Simulation summary

| Crystal | Functional | Remark | Result |
|---|---|---|---|
| CHNH2 adsorbed on Mo(110) | r²SCAN+rVV10//rev-vdW-DF2 | the same calculation in rev-vdW-DF2 missed its lab check | formation energy relative to CH$_{4}$(g), NH$_{3}$(g) and H$_{2}$(g) 0.32 eV |
| CH$_{3}$CH$_{2}$CH$_{2}$CH/Ru(0001) | rev-vdW-DF2 | this method missed its lab check | formation energy relative to CH$_{4}$(g) and H$_{2}$(g) 2.00 eV |